Computed values

PBEsol predicts that Ag_In in Ti2In [I4/mmm, No. 139] (1 in 9) has a density of states within about 0.4 eV of the Fermi level of 0.960 states/eV per atom.
HSEsol gives a neutral Te vacancy (site 4 of 5) in Mo3VS3Te5 [P1] (24-atom cell) (remark: doubtful: the average over energy may be far from the value at the Fermi level itself, and can even change the other way) a density of states within about 0.4 eV of the Fermi level of 0.100 states/eV per atom.
r2SCAN-L predicts that a (100) slab of SrIn2I4 [C2/m, No. 12] (12.2 Å film) has an ionization energy of 5.79 eV.
HSE06 predicts that a (010) slab of InAuZrTe3 [P2_1/m, No. 11] (8.1 Å film) has a calculated band gap of 1.03 eV.
PBEsol gives neutral Co_V (next to 10 Co and 2 V) in V3Co13 [Amm2, No. 38] (32-atom cell, V-rich) (remark: doubtful) a formation energy of 0.27 eV.
r2SCAN predicts that As_Ge in Y3Al4Ge2 [P31m, No. 157] (1 in 6) has a lattice constant a of 7.118 Å, a lattice constant c of 4.153 Å, a mean distance from the doped site to its 9 nearest neighbours of 2.936 Å and a change in volume per atom of -0.095 %.
r2SCAN gives a neutral Pt vacancy (8-fold site) in Nb4Pt5Ge5 [C2] (28-atom cell, from the pure elements) a formation energy of 3.32 eV.
PBEsol+DMFT gives HfTi2Te6 [P-31m] a largest lasting moment of a d shell in the paramagnet of 0.132 μB, a largest instantaneous moment of a d shell of 1.533 μB and a mass enhancement of the quasiparticles of 1.131.
r2SCAN+D3(BJ) predicts that Br_Se (site 4 of 4) in ordered In0.5Ga0.5Se [P3m1, No. 156] (1 in 16) has a substitution energy of 0.66 eV.
HSE06 gives TiMo3 [Cmmm, No. 65] (remark: doubtful: it includes the strain energy of another functional's geometry) a formation energy of -0.03 eV/atom.
r2SCAN gives neutral V_Ba in Ba2RuH6 [Fm-3m, No. 225] (36-atom cell) a mean outward shift of the defect site's first shell of neighbours of 0.120 Å and a largest shift of a host atom of 0.147 Å.
r2SCAN+SOC predicts that La_Sr (site 2 of 2) in Sr2ZnAl3 [Cm, No. 8] (1 in 8) (remark: doubtful: it includes the strain energy of another functional's geometry) has a substitution energy of -0.70 eV.